| Crystal | System | Functional | Remark | Electronic energy of the product complex relative to the isolated reactants [kJ/mol] |
|---|---|---|---|---|
| aqueous cleavage of the Si-O bond of Si(OH)3-OH by HF with H3PO4 | 3 further explicit waters, etchant at 1 mol/L, its parts already together, associative path | ωB97M-V/SMD//B3LYP-D4 | this method missed its lab check | -73.8 |
| the aqueous cleavage of the Zr-N bond of ZrF3-NHZr(OH)3 (a cluster model of the oxidised surface of a nitride of Zr) by HF2⁻ | 3 further explicit waters, etchant at 1 mol/L, a path on which the metal first binds the new group | ωB97M-V/SMD//B3LYP-D4 | this method missed its lab check; includes the metal's uptake of water; the metal may hold too few waters; forms with a further bridge, which can be much lower, were left out | -392.1 |
| attack of aqueous F⁻, accompanied by NH4⁺, that breaks the Si–Si bond of the Si cluster model Si(SiH3)2(OH)-SiH3 | 3 further explicit waters, etchant at 1 mol/L, its parts already together, associative path | ωB97M-V/SMD//B3LYP-D4 | this method missed its lab check | -112.0 |
| aqueous cleavage of the Si-Sb bond of SiH2(OH)-SbH2 (a cluster model of antimony-doped silicon) by F⁻ | 3 further explicit waters, etchant at 1 mol/L, associative path | ωB97M-V/SMD//B3LYP-D4 | this method missed its lab check | -91.3 |